Computed values

clean 2×1 surface of pseudomorphic Si0.5Ge0.5(001) with the Si in-plane lattice parameter (in-plane strain −2.0%), reaction SiH3CH3(g) → SiH2CH3* + H* (dissociative adsorption; SiH2CH3 goes to the Si atom and H to the Ge atom) at the two atoms of one dimer (bare Si and bare Ge), cell cross-section 2.36 nm² parallel to the surface by r²SCAN+rVV10 (remark: one random arrangement of the alloy) => TS distance between the two Si atoms that become bonded 2.75 Å, TS distance between the H and Ge atoms that become bonded 1.66 Å, transition-state interatomic distance of the Si–H bond broken in the reaction 1.76 Å, lower bound on the imaginary vibrational wavenumber of the transition state 222 cm-1
otherwise H-saturated Si(001)(2×1) containing rebonded SB steps, reaction SiHCl3(g) → SiHCl2* + Cl* (dissociative adsorption) at the two atoms of the upper terrace's last dimer (bare Si and bare Si), cell cross-section 4.73 nm² parallel to the surface by r²SCAN+rVV10 (remark: a bare dimer is flat rather than buckled in some state) => TS distance between the two Si atoms that become bonded 3.11 Å, TS distance between the Cl and Si atoms that become bonded 2.46 Å, transition-state interatomic distance of the Si–Cl bond broken in the reaction 2.15 Å, lower bound on the imaginary vibrational wavenumber of the transition state 111 cm-1
H-terminated Si(001)-(2×1) with one subsurface C atom directly below the reaction site, reaction SiCl2(g) + H* → SiHCl2* (insertion in a surface bond) at a surface Si atom, cell cross-section 2.36 nm² parallel to the surface by r²SCAN+rVV10 => TS distance between the two Si atoms that become bonded 2.36 Å, TS distance between the Si and H atoms that become bonded 1.65 Å, transition-state interatomic distance of the Si–H bond broken in the reaction 1.84 Å, lower bound on the imaginary vibrational wavenumber of the transition state 313 cm-1
clean 2×1 surface of pseudomorphic Si0.25Ge0.75(001) with the Si in-plane lattice parameter (in-plane strain −3.0%), reaction SiH4(g) → SiH3* + H* (dissociative adsorption) at the two atoms of one dimer (bare Si and bare Si), cell cross-section 2.36 nm² parallel to the surface by r²SCAN+rVV10 (remark: one random arrangement of the alloy) => TS distance between the two Si atoms that become bonded 2.75 Å, TS distance between the H and Si atoms that become bonded 1.60 Å, transition-state interatomic distance of the Si–H bond broken in the reaction 1.74 Å, lower bound on the imaginary vibrational wavenumber of the transition state 186 cm-1
otherwise hydrogen-covered Si0.75Ge0.25(001)-(2×1) surface, epitaxially strained to the Si lattice parameter (−1.0%), reaction Si2H6(g) → SiH3* + SiH3* (dissociative adsorption; SiH3 goes to the Si atom and SiH3 to the Ge atom) at the two atoms of one dimer (bare Si and bare Ge), cell cross-section 2.36 nm² parallel to the surface by r²SCAN+rVV10 (remark: one random arrangement of the alloy) => TS distance between the two Si atoms that become bonded 2.80 Å, TS distance between the Si and Ge atoms that become bonded 2.58 Å, TS bond length of the Si–Si bond that is cleaved 2.48 Å, lower bound on the imaginary vibrational wavenumber of the transition state 221 cm-1
bare Si(001)-2×1 surface with one As atom occupying the closest equivalent top-layer position that has no bond to the site, reaction SiH2Cl2(g) → SiHCl2* + H* (dissociative adsorption) at the two atoms of one dimer (bare Si and bare Si), cell cross-section 2.36 nm² parallel to the surface by r²SCAN+rVV10 => TS distance between the two Si atoms that become bonded 2.89 Å, TS distance between the H and Si atoms that become bonded 1.66 Å, transition-state interatomic distance of the Si–H bond broken in the reaction 1.62 Å, lower bound on the imaginary vibrational wavenumber of the transition state 93 cm-1